ZrSiC2 in No. 160
functional: LDA
hole conductivity effective mass (directional harmonic mean): 0.760 m_e

yttrium indium nitride (YInN2) in No. 123
functional: PW91
remark: doubtful
density of states within about 0.2 eV of the Fermi energy: 0.021 states/eV per atom